First-principles data

Crystal & Symmetry & Case & Theory & Remark & Result \\
\hline
scheelite strontium tungstate(101) & - & film thickness 9.8 Å & r2SCAN+SOC & - & IP 6.15 eV \\
cubic Zr₄CoNi₃Bi₄ & #215 & - & DFT (r2SCAN) & - & electronic DOS in a window of about ±0.4 eV centered on the Fermi energy 0.599 states/eV per atom; shear modulus (VRH average) 55.32 GPa; aggregate Young's modulus Y (VRH) 143.6 GPa; ν_VRH 0.298; longitudinal wave velocity of the polycrystalline aggregate 4.411 km/s; shear sound speed (polycrystalline) 2.367 km/s \\
rhombohedral CdAl₄As₄S & #160 & substitutional zinc on the aluminum site (site 3 of 4), on 1 of 16 sublattice sites & DFT (PBEsol) & doubtful: the moment doesn't fit the electron count, so bands are partly filled on this k-mesh & net spin magnetic moment per cell 0.556 Bohr magnetons; highest spin moment of any atom 0.076 Bohr magnetons \\
rhombohedral MgCo₄Ga₃ & #166 & substitutional silicon on the gallium site (8-fold site), on 1 of 12 sublattice sites & DFT (PBEsol) & - & energy of substitution -0.84 eV \\
Pd12Sn3Bi & P4/mmm & neutral Bi-on-Sn antisite (site 1 of 2), 32-atom cell & TASK & - & electronic DOS in a window of about ±0.4 eV centered on the Fermi energy 0.336 states/eV per atom \\
hexagonal Mo₃Ru₂Ni & #187 & neutral nickel vacancy, supercell size: 54 atoms & DFT (PBEsol) & - & electronic DOS in a window of about ±0.4 eV centered on the Fermi energy 0.887 states/eV per atom \\
monoclinic TiTa₂Nb₂C₄ & #8 & - & hybrid DFT (HSE06) & doubtful: it includes the strain energy of another functional's geometry & heat of formation -0.82 eV/atom \\
orthorhombic HfTaW₂Si₂ & #42 & neutral tantalum on the tungsten site, supercell size: 36 atoms & r2SCAN+SOC & - & electronic DOS in a window of about ±0.4 eV centered on the Fermi energy 0.585 states/eV per atom \\